compound & case & theory & remark & molecular ΔE_ads (negative for binding) [eV] \\
\hline
amorphous SiO2 with 4.1 OH per nm² & H2O adsorbed on a full inhibitor layer of ethanol (bound by EtOH + OH* → C2H5O* + H2O; 3.4 per nm²), 1.45 nm² cell & HSE06-D3(BJ)//r²SCAN+rVV10 & r2SCAN+rVV10 missed its lab check on layers' densities and losses; one patch of a glass that a learned potential made; the slab has a lower form & -0.53 \\